Calculated properties

* MgSb2O4 (P42/mbc), temperature: 900, bands: hse06, carriers: holes, doping: 19: r2SCAN's bands fitted to HSE06's (with spin-orbit coupling) energy gap E_g of the band structure used, at the HSE06+SOC level 3.39 eV
* ordered GeTe0.75S0.25 (R-3m), temperature: 600, bands: hse06, carriers: holes, doping: 19: r2SCAN's bands fitted to HSE06's (with spin-orbit coupling) energy gap E_g of the band structure used, at the HSE06+SOC level 0.37 eV
* Th3As4 (I-43d), temperature: 600, bands: hse06, carriers: electrons, doping: 19: r2SCAN's bands fitted to HSE06's (with spin-orbit coupling) energy gap E_g of the band structure used, at the HSE06+SOC level 0.45 eV
* Cs2BiVO6 (Pnma), temperature: 900, bands: hse06, carriers: electrons, doping: 19: r2SCAN's bands fitted to HSE06's (with spin-orbit coupling) energy gap E_g of the band structure used, at the HSE06+SOC level 2.76 eV
* CuAsTeSe (Pnma), temperature: 600, bands: hse06, carriers: holes, doping: 19: r2SCAN's bands fitted to HSE06's (with spin-orbit coupling) energy gap E_g of the band structure used, at the HSE06+SOC level 0.68 eV
* Zn2AuInTe4 (Pmn21): r2SCAN's bands fitted to HSE06's (with spin-orbit coupling) energy gap E_g of the band structure used, at the HSE06+SOC level 0.83 eV
* Y3Au3Bi4 (I-43d), temperature: 300, bands: hse06, carriers: holes, doping: 19: r2SCAN's bands fitted to HSE06's (with spin-orbit coupling) energy gap E_g of the band structure used, at the HSE06+SOC level 0.52 eV
* CuZn2Au3Si2Te8 (P2): r2SCAN's bands fitted to HSE06's (with spin-orbit coupling) energy gap E_g of the band structure used, at the HSE06+SOC level 2.29 eV
* Cu2MgGeTe4 (I-42m), temperature: 900, bands: hse06, carriers: holes, doping: 19: r2SCAN's bands fitted to HSE06's (with spin-orbit coupling) energy gap E_g of the band structure used, at the HSE06+SOC level 0.79 eV